{"formula": "cubic NbRuBa2O6", "sg": "#225", "xc": "PBE", "total magnetic moment per atom [μ_B/atom]": 0.10}
{"formula": "rhombohedral Co3RuGeSi3", "sg": "#146", "case": "(0001) biaxial strain, ε = -0.75%", "xc": "PBEsol", "total magnetic moment per atom [μ_B/atom]": 0.11}